formula	space group	case	method	remark	defect formation energy [eV]
LaNiSi	I41md	neutral Ni interstitial, 30-atom cell, from the pure elements	LDA	-	-0.12
alpha-tin(II) oxide	P4/nmm	neutral Sn-site vacancy, in-plane strain: +0.5% biaxial, plane: (001), cell size: 32 atoms, μ_O at the O-rich limit	optB86b-vdW	doubtful: it includes the strain energy of another functional's geometry	-0.67
TaS2	-	neutral S-on-Ta antisite in a sheet, 36-atom cell, Ta-rich	GGA-PBEsol	-	5.88
Ti2CO	R-3m	neutral C vacancy, 28-atom cell, from the pure elements	PET-OMAD-S (machine-learned potential)	-	2.29
ordered MnS0.5Se0.5	R-3m	neutral Se-site vacancy, 28-atom host supercell, chemical potentials taken from the elemental phases	GGA-PBEsol	-	2.68
InLuAsCl	-	neutral Cl-site vacancy in a sheet, 36-atom host supercell, chemical potentials taken from the elemental phases	MACE-MPA-0 (machine-learned potential)	-	3.89
MgSn3O4	I4mm	neutral Sn-on-Mg antisite, 32-atom cell, from the pure elements	rev-vdW-DF2	-	1.93
GeSi5C6	P3m1	neutral C vacancy (site 1 of 6), 48-atom cell, from the pure elements	r²SCAN	-	2.96
GaN (gallium mononitride)	-	neutral Ga-site vacancy, 36-atom supercell, N-rich conditions	rSCAN	doubtful: it includes the strain energy of another functional's geometry	6.60
Nb2TaHfN4	P3m1	neutral Ta on the Nb site (site 1 of 2), 32-atom host supercell, chemical potentials taken from the elemental phases	AM05	doubtful: it includes the strain energy of another functional's geometry	0.12
SnGe2	P3m1	neutral Ge on the Sn site (site 2 of 2), 24-atom supercell, Sn-rich conditions	r²SCAN	-	-0.07
wurtzite AlN	P63mc	neutral H interstitial, 36-atom cell, Al-rich	r²SCAN	-	3.00
PtSnSe4	P-3m1	neutral Sn on the Se site (next to 3 Sn), 24-atom host supercell, chemical potentials taken from the elemental phases	PBE+D3(BJ)	doubtful: it relaxed to a cell whose proportions differ from the given one's by over 8%	0.99
zinc-blende ZnS	F-43m	neutral Zn vacancy, 32-atom cell, Zn-rich	MACE-MPA-0 (machine-learned potential)	-	3.60
InAlGaScO6	R3	neutral Al on the Sc site, 40-atom host supercell, chemical potentials taken from the elemental phases	r²SCAN	-	1.79
NbTaLi2O6	R3	neutral Li on the Nb site, 40-atom host supercell, chemical potentials taken from the elemental phases	PW91	doubtful: it includes the strain energy of another functional's geometry	12.37
V2FeMnO7	C2	neutral O-site vacancy (site 4 of 4), 33-atom host supercell, chemical potentials taken from the elemental phases	r²SCAN+rVV10	doubtful: it includes the strain energy of another functional's geometry	4.54
rutile tin(IV) oxide	P42/mnm	neutral O-site vacancy, 24-atom supercell, Sn-rich conditions	PET-OMat-S+D3(BJ) (machine-learned potential)	-	1.56
AlGaInP3	P3m1	neutral Al interstitial, 24-atom host supercell, chemical potentials taken from the elemental phases	SCAN	doubtful: it includes the strain energy of another functional's geometry	3.39
AgAlO2	P63/mmc	neutral H interstitial, 32-atom cell, from the pure elements	GGA-PBEsol	-	1.27
Al6Ag	C2/m	neutral Al-site vacancy (next to 3 Ag and 9 Al), 28-atom supercell, Al-rich conditions	PET-OMat-S (machine-learned potential)	-	0.31
fluorite CdF2	Fm-3m	neutral Cd vacancy, 24-atom cell, Cd-rich	SevenNet-0+D3(BJ) (machine-learned potential)	-	7.30
MnLi2Na4Cl8	I4/mmm	neutral Li on the Na site, 30-atom host supercell, chemical potentials taken from the elemental phases	r²SCAN	doubtful: it includes the strain energy of another functional's geometry	0.15
Ti2IrCo	P4/mmm	neutral Co vacancy, 32-atom cell, from the pure elements	r²SCAN	doubtful: it includes the strain energy of another functional's geometry	1.80
cubic scandium(III) nitride	-	neutral Sc-site vacancy, 32-atom supercell, Sc-rich conditions	PET-OMat-S (machine-learned potential)	-	8.93
Mn5O8	C2/m	neutral H interstitial, 26-atom cell, Mn-rich	r²SCAN	doubtful: it includes the strain energy of another functional's geometry	-0.26
ordered In0.5Al0.5N	P3m1	neutral N-site vacancy (next to 4 In), 32-atom host supercell, chemical potentials taken from the elemental phases	PET-OMat-S (machine-learned potential)	-	0.62
RbCs2I3	I4/mmm	neutral Cs-site vacancy, 30-atom host supercell, chemical potentials taken from the elemental phases	GGA-PBEsol	-	4.44
alpha-cristobalite silicon(IV) oxide	-	neutral O-site vacancy, 24-atom supercell, O-rich conditions	LDA	doubtful: it includes the strain energy of another functional's geometry	5.53
Ta2ZrC3	P-3m1	neutral Zr-site vacancy, 24-atom host supercell, chemical potentials taken from the elemental phases	GGA-PBEsol	-	6.41
Pd4Y3	R-3	neutral Y on the Pd site (site 2 of 3), 28-atom supercell, Pd-rich conditions	r²SCAN	-	3.57
WMoTe4	P-6m2	neutral W interstitial, 24-atom cell, from the pure elements	optB88-vdW	doubtful: it includes the strain energy of another functional's geometry	3.00